Calculated properties

- HfO₂(1̄11) (monoclinic, fluorinated surface, 18.3 F/nm²), reaction Hf(OH)3* + F* + H2O(g) → Hf(OH)4* + HF(g) at a top Hf atom (originally bonded to 6 F; already out on the surface, 6.3 Å from its lattice site), on a reconstructed surface, cell area 1.31 nm²: HSE06-D3(BJ)//r2SCAN+rVV10 (remark: not checked against measurements; a state is an ion pair, not a neutral adsorbed molecule; a state may be metastable; includes a rearrangement of the surface; the surface has many rebuilt forms, and lower ones may exist; the surface is metastable, as it has a lower form) reaction energy of ligand uptake 0.12 eV
- alpha-AlF₃ (011̄2), 6-fold coordinated site, reaction AlBr2* + F* + SiBr4(g) → AlBr3* + SiFBr3(g) at a top Al atom (originally bonded to 6 F), periodic surface cell, 1.92 nm² in area: HSE06-D3(BJ)//r2SCAN+rVV10 (remark: not checked against measurements; a state may be metastable) reaction energy of ligand uptake 1.13 eV